Formula	Space group	Case	Method	Result
cubic Sr3MgO	Pm-3m	-	AM05	frequency of the lowest Γ-point optical mode (negative values denote imaginary frequencies) 91.68 cm^-1
monoclinic ordered GaP0.4As0.6	C2	-	SevenNet-0 (machine-learned potential)	frequency of the lowest Γ-point optical mode (negative values denote imaginary frequencies) 91.70 cm^-1
monoclinic SrPb2O2I2	C2/m	biaxial ε_∥ = +3%, (001) plane	optB88-vdW	frequency of the lowest Γ-point optical mode (negative values denote imaginary frequencies) 30.26 cm^-1
cubic Sr2CdH6	Fm-3m	with the lattice vectors of Ba2CdH6	r2SCAN meta-GGA	frequency of the lowest Γ-point optical mode (negative values denote imaginary frequencies) -474.2 cm^-1; average high-frequency dielectric constant 4.625; direction-averaged n(0) 2.151; Δn (n_e − n_o) 0.000